Calculated properties

With r²SCAN+rVV10 with HSE06 band edges, we obtain for a Pt vacancy defect in CsH₂PtRb (space group R3m) a zero phonon line (electron capture at charge +1) of 1.87 eV and a relaxation energy (electron capture at charge +1) of 1.26 eV.